Calculated properties

Within DFT (PBEsol), substitutional tungsten on the niobium site (5-fold site) in γ-Nb4N3 (site fraction 1/20) is found to have a DOS near E_F (about ±0.4 eV) of 0.390 states/eV per atom. Within v2-sregTM, a neutral carbon-site vacancy (site 3 of 3) in tantalum tungsten carbide (Ta2W3C5) (Amm2) (30 atoms per supercell) is found to have a DOS near E_F (about ±0.4 eV) of 0.439 states/eV per atom. Within DFT (PBEsol), Pt4Cu (C2/m) (remark: doubtful: the average over energy may be far from the value at the Fermi level itself, and can even change the other way) is found to have a DOS near E_F (about ±0.4 eV) of 1.099 states/eV per atom. Within r2SCAN+SOC, molybdenum nickel silicide (Mo9NiSi6) (C2) is found to have a DOS near E_F (about ±0.4 eV) of 0.573 states/eV per atom. hafnium zirconium niobium sulfide (Hf2Zr2NbS10) (P-3m1) was studied in DFT (LDA), where its DOS near E_F (about ±0.4 eV) equals 0.221 states/eV per atom. Zr3ZnIn2 (P4/mmm) was studied in DFT (r2SCAN), where its DOS near E_F (about ±0.4 eV) equals 0.715 states/eV per atom. Substitutional indium on the germanium site in zirconium ruthenium aluminum germanide (Zr3RuAl3Ge2) (P31m) (site fraction 1/6) was studied in LDA (VWN), where its DOS near E_F (about ±0.4 eV) equals 0.547 states/eV per atom. A neutral oxygen self-interstitial in BaNbP2O8 (C2/m) (36 atoms per supercell) was studied in hybrid DFT (HSE06), where its DOS near E_F (about ±0.4 eV) equals 0.106 states/eV per atom. Within DFT (r2SCAN), intermetallic MoSn5 (I4/mcm) is found to have a DOS near E_F (about ±0.4 eV) of 0.234 states/eV per atom. intermetallic ScPt2Sn (P63/mmc) was studied in DFT (PBEsol), where its DOS near E_F (about ±0.4 eV) equals 0.426 states/eV per atom. intermetallic ScNi2Au (P4/mmm) was studied in MS0 (remark: doubtful), where its DOS near E_F (about ±0.4 eV) equals 0.294 states/eV per atom. intermetallic ZrPtNi2Pd2 (Imm2) was studied in HISS, where its DOS near E_F (about ±0.4 eV) equals 0.486 states/eV per atom, its G_H equals 80.43 GPa, its E_VRH equals 213.8 GPa, its maximum zone-centre vibrational frequency of the computational cell equals 364.5 1/cm, its Poisson's ratio (Voigt–Reuss–Hill average) equals 0.329 and its longitudinal wave velocity of the polycrystalline aggregate equals 5.141 km/s. Within DFT (PBEsol), barium strontium iridium oxide (BaSr2IrO6) (C2/m) (remark: doubtful: two programs disagree under PBEsol) is found to have a DOS near E_F (about ±0.4 eV) of 0.346 states/eV per atom, a spin polarisation near the Fermi level of 34.81 % and a Ba3IrO6–Sr3IrO6 mixing energy (C2/m endmembers as reference) of 54.97 meV/atom. Within DFT (r2SCAN), Si substituting for C in Co3GaC (Pm-3m) (1 in 7) is found to have a DOS near E_F (about ±0.4 eV) of 0.848 states/eV per atom. A neutral In-on-Mg antisite (site 3 of 5) in Mg14InBi (P4/mmm) (32-atom cell) was studied in HSEsol, where its DOS near E_F (about ±0.4 eV) equals 0.365 states/eV per atom. Within HSE03, neutral palladium on the gold site in intermetallic Pd7Au2 (P-31m) (27 atoms per supercell) is found to have a DOS near E_F (about ±0.4 eV) of 1.175 states/eV per atom.